Calculations on Si-O bond breaking by H2PO4⁻ (aqueous, SiO_xN_y cluster model Si(NH2)(OH)2-OSiH3) (1 M etchant, 3 more waters treated explicitly, associative channel) with ωB97M-V/SMD//B3LYP-D4 (remark: this method missed its lab check; probably overstates the barrier, as another protonated group would leave first) yield an electronic part (gas phase) of the Gibbs activation barrier at 25 °C of 105.4 kJ/mol, a ΔΔG‡_solv (continuum model, 25 °C) of -30.2 kJ/mol, a zero-point vibrational energy (ZPVE) contribution to the Gibbs energy of activation at 25 °C of -4.9 kJ/mol, a ΔH_therm contribution to ΔG‡(25 °C) of -2.1 kJ/mol and an entropic component of the activation free energy (−TΔS, 25 °C) of 6.2 kJ/mol.
With ωB97M-V/SMD//B3LYP-D4, we obtain for OH⁻-induced splitting of In(OH)2(H2O)-NHIn(OH)2(H2O) (InN model cluster) at its In–N bond under aqueous conditions (hydrolytic pathway, 1 M etchant, 3 added explicit waters) (remark: this method missed its lab check; the metal has fewer neighbors than in many solids, so may react far more easily than its film; the metal may hold too few waters; ωB97M-V's barriers on metals are below measured ones; forms with a further bridge, which can be much lower, were left out) an electronic part (gas phase) of the Gibbs activation barrier at 25 °C of 91.3 kJ/mol, a ΔΔG‡_solv (continuum model, 25 °C) of -22.9 kJ/mol, a zero-point vibrational energy (ZPVE) contribution to the Gibbs energy of activation at 25 °C of -6.6 kJ/mol, a ΔH_therm contribution to ΔG‡(25 °C) of -0.2 kJ/mol and an entropic component of the activation free energy (−TΔS, 25 °C) of -0.7 kJ/mol.
Calculations on Ge–O bond cleavage in Ge(OH)3-OSiH3 (a cluster model of SiGe oxide) by H3PO4 in aqueous solution (1 M etchant, 4 more waters treated explicitly, associative channel) with ωB97M-V/SMD//B3LYP-D4 (remark: this method missed its lab check) yield an electronic part (gas phase) of the Gibbs activation barrier at 25 °C of -48.3 kJ/mol, a ΔΔG‡_solv (continuum model, 25 °C) of 22.8 kJ/mol, a zero-point vibrational energy (ZPVE) contribution to the Gibbs energy of activation at 25 °C of 10.7 kJ/mol, a ΔH_therm contribution to ΔG‡(25 °C) of -4.8 kJ/mol and an entropic component of the activation free energy (−TΔS, 25 °C) of 68.8 kJ/mol.
Calculations on Ti-N bond breaking by aqueous HCl etchant on surface-oxidized Ti nitride (surface cluster model Ti(OH)3-NHTi(OH)3) (3 additional explicit water molecules, 1 M preassociated etchant, incoming ligand binds to the metal first) with ωB97M-V/SMD//B3LYP-D4 (remark: this method missed its lab check; rough, as its top isn't a saddle; the metal has fewer neighbors than in many solids, so may react far more easily than its film; the metal may hold too few waters; ωB97M-V's barriers on metals are below measured ones; forms with a further bridge, which can be much lower, were left out) yield an electronic part (gas phase) of the Gibbs activation barrier at 25 °C of 40.9 kJ/mol, a ΔΔG‡_solv (continuum model, 25 °C) of -5.0 kJ/mol, a zero-point vibrational energy (ZPVE) contribution to the Gibbs energy of activation at 25 °C of -9.8 kJ/mol, a ΔH_therm contribution to ΔG‡(25 °C) of 1.0 kJ/mol and an entropic component of the activation free energy (−TΔS, 25 °C) of -2.1 kJ/mol.
Calculations on the reaction of HCl with ScF2(H2O)–NHSc(OH)2(H2O) (model compound for ScN) that cleaves the Sc–N linkage in aqueous solution (3 additional explicit water molecules, 1 M preassociated etchant, incoming ligand binds to the metal first) with ωB97M-V/SMD//B3LYP-D4 (remark: this method missed its lab check; the metal has fewer neighbors than in many solids, so may react far more easily than its film; the metal may hold too few waters; ωB97M-V's barriers on metals are below measured ones; forms with a further bridge, which can be much lower, were left out) yield an electronic part (gas phase) of the Gibbs activation barrier at 25 °C of 57.9 kJ/mol, a ΔΔG‡_solv (continuum model, 25 °C) of -0.2 kJ/mol, a zero-point vibrational energy (ZPVE) contribution to the Gibbs energy of activation at 25 °C of -3.2 kJ/mol, a ΔH_therm contribution to ΔG‡(25 °C) of -4.2 kJ/mol and an entropic component of the activation free energy (−TΔS, 25 °C) of 9.2 kJ/mol.
With ωB97M-V/SMD//B3LYP-D4, we obtain for Si-H bond cleavage in Si(GeH3)3-H, a SiGe cluster model, by aqueous acid hydrolysis with H3O⁺ (1 M etchant, +3 explicit H2O, direct reaction, no adduct formed) (remark: this method missed its lab check; probably too high, as the hydronium must stay beside the bond) an electronic part (gas phase) of the Gibbs activation barrier at 25 °C of 82.9 kJ/mol, a ΔΔG‡_solv (continuum model, 25 °C) of 2.6 kJ/mol, a zero-point vibrational energy (ZPVE) contribution to the Gibbs energy of activation at 25 °C of -0.2 kJ/mol, a ΔH_therm contribution to ΔG‡(25 °C) of -0.7 kJ/mol and an entropic component of the activation free energy (−TΔS, 25 °C) of 56.5 kJ/mol.
With ωB97M-V/SMD//B3LYP-D4, we obtain for the aqueous cleavage of the Si-Si bond of Si(OH)3-Si(OH)3 (a cluster model of silicon) by HF (3 further explicit waters, etchant at 1 mol/L, associative path) (remark: this method missed its lab check) an electronic part (gas phase) of the Gibbs activation barrier at 25 °C of 2.8 kJ/mol, a ΔΔG‡_solv (continuum model, 25 °C) of 3.6 kJ/mol, a zero-point vibrational energy (ZPVE) contribution to the Gibbs energy of activation at 25 °C of 16.0 kJ/mol, a ΔH_therm contribution to ΔG‡(25 °C) of -5.0 kJ/mol and an entropic component of the activation free energy (−TΔS, 25 °C) of 62.1 kJ/mol.
Calculations on oxidation of Si(OSiH3)(SiH3)2-H at its Si-H bond by H2SO5 in aqueous solution (Si native oxide cluster model) (extra explicit H2O: 3, etchant: 1 M and preassociated, oxidation: single-step) with ωB97M-V/SMD//B3LYP-D4 (remark: this method missed its lab check) yield an electronic part (gas phase) of the Gibbs activation barrier at 25 °C of 11.8 kJ/mol, a ΔΔG‡_solv (continuum model, 25 °C) of 76.6 kJ/mol, a zero-point vibrational energy (ZPVE) contribution to the Gibbs energy of activation at 25 °C of -5.7 kJ/mol, a ΔH_therm contribution to ΔG‡(25 °C) of 3.1 kJ/mol and an entropic component of the activation free energy (−TΔS, 25 °C) of 48.2 kJ/mol.